Simulation summary

We ran DD-RSH-CAM with spin-orbit coupling on CuPt-ordered In₀.₅Ga₀.₅P and found that its calculated band gap is 1.52 eV. In the lab, it shows a band gap of 1.85 eV (CuPt-ordered, 298 K, ordered alloy, smallest gap observed). When Y₂HfSi in P4/nmm is calculated with r2SCAN meta-GGA, the volume is 25.7 Å³/atom. When Ca2Au2O3 in Cmme is calculated with r2SCAN meta-GGA, the net moment is 0.00 μB/atom. We ran r2SCAN meta-GGA on CoCr₃Te₆ in P-31m and found that its self-consistent anisotropy field in r2SCAN is 12.0 T, its self-consistent magnetic hardness κ in r2SCAN is 3.71, its self-consistent bound on the energy product in r2SCAN is 38 kJ/m³ and its magnetisation μ0M in r2SCAN is 0.44 T. When Pa (protactinium metal) in Pm-3n is calculated with r2SCAN meta-GGA, the density is 15.80 g/cm³, the cohesive energy is 6.32 eV/atom and the states at Fermi level is 2.073 per eV per atom. In the lab, Pa (I4/mmm) shows a cohesive energy of 570 kJ/mol (atomisation enthalpy). In the lab, Pa (bct, I4/mmm) shows a density of 15.4 g/cm³. We ran r2SCAN+rVV10 on RhMo₂Te₄ in P1 and found that its volume is 25.1 Å³/atom. We ran r2SCAN+rVV10 on Mg₄HfN₄ in Pnnm and found that its energy of formation is -1.23 eV/atom. We ran r2SCAN meta-GGA on Zn₃BN₃ in P2₁/c and found that its density is 5.54 g/cm³, its energy above competing phases is 208 meV/atom and its cohesive energy is 3.77 eV/atom. We ran r2SCAN+U on NiSc₂O₅ in C2/c and found that its volume is 10.7 Å³/atom. We ran r2SCAN+rVV10 on MnV₅Te₆ in P-31m and found that its calculated band gap is 0.54 eV. When SiB₂CS₂ in R-3m is calculated with r2SCAN+rVV10, the energy of formation is -0.40 eV/atom. We ran diffusion Monte Carlo on cohesion (with LDA's fixed nodes) on SrBC2 in P21/c and found that its cohesive energy by diffusion Monte Carlo is 5.97 eV per atom. When AlVO(BO₃) in P2₁/c is calculated with r2SCAN+U, the volume is 9.1 Å³/atom. When KSrGeNbO₆ in P4/nmm is calculated with r2SCAN meta-GGA, the net moment is 0.00 μB/atom. When Al2Ge3N4 in R-3m is calculated with r2SCAN meta-GGA, the density is 4.97 g/cm³, the energy above competing phases is 303 meV/atom, the cohesive energy is 4.71 eV/atom and the states at Fermi level is 0.14 per eV per atom. When Al(N₃)₃ (aluminium triazide) in I-4 is calculated with r2SCAN meta-GGA, the net moment is 0.00 μB/atom. When MnRuIrSi in F-43m is calculated with r2SCAN meta-GGA (remark: the crystal is unstable), the energy to give off solid Mn is 0.45 eV per Mn atom. When VSbP in Immm is calculated with r2SCAN+rVV10, the density is 5.99 g/cm³, the energy above competing phases is 79 meV/atom, the cohesive energy is 4.30 eV/atom and the states at Fermi level is 0.37 per eV per atom. When Sr₃Bi₂O in Cmcm is calculated with r2SCAN+rVV10, the net moment is 0.00 μB/atom. When Zr2FeNi in Pmma (double counting: fixed, bands: pbesol, kelvin: 600) is calculated with PBEsol+DMFT at 600 K with a fixed double counting, paramagnetic, the paramagnet's gap by DMFT is 0.0 eV, the mass enhancement by DMFT is 1.45, the electronic heat capacity coefficient γ by DMFT, per formula unit is 16.8 mJ/(mol K²), the paramagnet's largest lasting local moment along one axis by DMFT is 0.70 μB and the largest instantaneous local moment along one axis by DMFT is 1.92 μB. When YAl₄N₅ in P2₁ is calculated with r2SCAN meta-GGA, the density is 3.81 g/cm³, the energy above competing phases is 97 meV/atom and the cohesive energy is 5.84 eV/atom. When AlCr4SiS8 in Pmc21 is calculated with r2SCAN+U, the calculated band gap is 0.00 eV. When Cu₂Co₃O₅ in P3m1 is calculated with r2SCAN+U, the energy of formation is -1.05 eV/atom. When Zr₃BN₅ in P2₁/c is calculated with r2SCAN meta-GGA, the density is 5.32 g/cm³, the energy above competing phases is 55 meV/atom and the cohesive energy is 6.90 eV/atom. When the (10-17) facet of ScZr₂NbFe₈ in R3m is calculated with r2SCAN+rVV10, the surface energy is 2.71 J/m2. When PaMnAl in Imma is calculated with r2SCAN meta-GGA, the largest atomic moment is 3.05 μB, the magnetisation is 0.41 T, the size of the spin polarisation at Fermi level is 54 % and the lead of parallel spins over the best other order is 15 meV per magnetic atom. We ran r2SCAN meta-GGA on BeMnF6 in Cc and found that its energy of formation is -2.91 eV/atom. We ran r2SCAN meta-GGA on MgGa₂TiO₆ in R3 and found that its net moment is 0.00 μB/atom. When Cs4Cu5In2HfF24 in P-1 is calculated with r2SCAN+U, the calculated band gap is 2.99 eV. We ran r2SCAN+rVV10 on TiV₂S₇ in P2₁/m and found that its volume is 18.4 Å³/atom. We ran r2SCAN meta-GGA on LiSr₃OsO₆ in R-3c and found that its largest atomic moment is 1.34 μB, its magnetisation is 0.00 T and its lead of parallel spins over the best other order is -40 meV per magnetic atom. We ran r2SCAN meta-GGA on SrHg in Pm-3m and found that its energy given off on taking up N2 is 1.65 eV per molecule and its mass that the first step takes up as N2 is 1.6 %.